When CuZn3O4 (P3m1) is calculated with MACE-MPA-0 (machine-learned potential), the lowest optical phonon at the zone centre (negative if imaginary) is 53.34 cm⁻¹.